When a Zn atom (bonded to 4 O; 3.57 Å from the defect) at an O vacancy holding one H (charge -1; as H on metal; the missing O was bonded to 3 Ga; nearest metals Ga at 1.5 Å, Ga at 1.7 Å, Ga at 2.1 Å, Zn at 3.6 Å and Ga at 3.6 Å) in amorphous gallium zinc oxide with an atomic Ga:Zn ratio of 2:1 is calculated with DFT (r2SCAN) (remark: such values missed their lab check; a learned potential made the glass; metals trap two of the electrons), the ⁶⁷Zn quadrupolar coupling constant C_Q is 17.1 MHz and the electric field gradient asymmetry parameter is 0.43.